First-principles data

GGA-PBEsol gives LiBGeO4 in I-4, tetragonal (+1.6% biaxial strain in the (001) plane) an out-of-plane strain ε⊥ for the (001) orientation of -1.579 %.
GGA-PBEsol predicts that rutile SnO2 (+3% biaxial strain in the (001) plane) has an out-of-plane strain ε⊥ for the (001) orientation of -1.882 %.
GGA-PBEsol predicts that GaBAs2 in P-4m2, tetragonal (-1% biaxial strain in the (001) plane) has an out-of-plane strain ε⊥ for the (001) orientation of 0.685 %.
GGA-PBEsol predicts that LaIrSi3 in I4mm, tetragonal (-2% biaxial strain in the (001) plane) has an out-of-plane strain ε⊥ for the (001) orientation of 1.558 %.